PET-OMAD-S (machine-learned potential) run on ordered GaP0.5As0.5 in P3m1 finished: shear modulus (Hill average) = 40.30 GPa, Young's modulus (Hill average) = 101.5 GPa, elastic constant C11 = 131.2 GPa, elastic constant C12 = 50.96 GPa, elastic constant C13 = 29.47 GPa, elastic constant C33 = 148.9 GPa
DFT-PBEsol run on elpasolite K2NaScF6 in Fm-3m finished: Poisson's ratio (Hill average) = 0.261, longitudinal speed of sound in a polycrystal = 5.209 km/s, transverse speed of sound in a polycrystal = 2.962 km/s, elastic Debye temperature = 396.3 K